## SnTaS$_4$ (space group C2/m, monoclinic)
r2SCAN+rVV10 results
mean net atomic charge of Sn from Bader analysis: 1.53 e
mean net atomic charge of Ta from Bader analysis: 2.14 e
mean net atomic charge of S from Bader analysis: -0.92 e